We ran r2SCAN + Landauer transport on the Σ5 (310)[001] symmetric tilt grain boundary in fluorite NiSi2 (remark: this method missed its lab check on pure metals' clean boundaries; may not be converged) and found that its RA is 4.04 fΩ m², its R̄ is 67.9 % and its Landauer conductance per unit cross-sectional area is 0.1682 ×10¹⁵ S/m².

When the (10-12)[1-210] symmetric tilt grain boundary in hcp Re is calculated with r2SCAN + Landauer transport (remark: this method missed its lab check), the RA is 0.628 fΩ m², the R̄ is 45.3 % and the Landauer conductance per unit cross-sectional area is 0.7217 ×10¹⁵ S/m².

When the asymmetric 40.5° grain boundary (5 -14 3)/(-5 -13 6) (Σ23) in bcc W is calculated with PBEsol + spin-orbit coupling + Landauer transport (remark: the same calculation in r2SCAN missed its lab check), the RA is 1.71 fΩ m², the average electron reflection coefficient, incident from the (5 -14 3) grain is 57.8 %, the average electron reflection coefficient, incident from the (-5 -13 6) grain is 57.0 % and the Landauer conductance per unit cross-sectional area is 0.3367 ×10¹⁵ S/m².

We ran LAK + Landauer transport on the asymmetric 30.0° tilt grain boundary about [0001], (1 -2 1 0)/(1 -1 0 0) in hcp Ru (remark: the same calculation in r2SCAN missed its lab check) and found that its RA is 0.895 fΩ m², its average electron reflection coefficient, incident from the (1 -2 1 0) grain is 56.9 %, its average electron reflection coefficient, incident from the (1 -1 0 0) grain is 55.8 % and its Landauer conductance per unit cross-sectional area is 0.6294 ×10¹⁵ S/m².

We ran PBEsol + Landauer transport on the Σ51 (551)[1-10] symmetric tilt grain boundary in rock-salt TiN (remark: the same calculation in r2SCAN missed its lab check on pure metals' clean boundaries; its magnetic state is unsure) and found that its RA is 0.529 fΩ m², its R̄ is 40.1 % and its Landauer conductance per unit cross-sectional area is 0.7583 ×10¹⁵ S/m².

We ran PBEsol + Landauer transport on the bcc Mo(110) / one sheet of 2H-MoS2 / bcc Mo(110) junction (listed from the bottom up, matched at 6:5:6 surface cells, strained by up to 1.5%, each crystal's close-packed rows turned from the last one's by 19° then 19°, taking the sheet's zigzag rows) (remark: the same calculation in r2SCAN missed its lab check on sharp joins of pure metals; an idealized interface) and found that its RA is 2.09 fΩ m², its R̄ is 71.6 % and its Landauer conductance per unit cross-sectional area is 0.3423 ×10¹⁵ S/m².

When the hcp Ru(0001) / Al-terminated θ-CuAl2(110) junction (listed from the bottom up, matched at 13:4 surface cells, strained by up to 0.8%, each crystal's close-packed rows turned from the last one's by 14°) is calculated with PBEsol + Landauer transport (remark: the same calculation in r2SCAN missed its lab check on sharp joins of pure metals; an idealized interface; may not be converged), the RA is 1.34 fΩ m², the average probability that an electron coming from the lower Ru is reflected is 72.7 %, the mean interface reflection probability for electrons from the upper CuAl₂ is 50.3 % and the Landauer conductance per unit cross-sectional area is 0.4587 ×10¹⁵ S/m².

When the C11b MoSi2(110) / CsCl-type IrAl(110) junction (written bottom/top, 8:11 surface unit cells matched, mismatch strain up to 2%, each crystal twisted by 13° from the previous one (close-packed rows)) is calculated with PBEsol + Landauer transport (remark: the same calculation in r2SCAN missed its lab check on sharp joins of pure metals; an idealized interface; sensitive to the cell, as the crystal has few channels), the RA is 22.3 fΩ m², the mean electron reflection probability 1 − ⟨T⟩, incident from the bottom MoSi₂ lead is 69.5 %, the mean interface reflection probability for electrons from the upper IrAl is 89.4 % and the Landauer conductance per unit cross-sectional area is 0.03569 ×10¹⁵ S/m².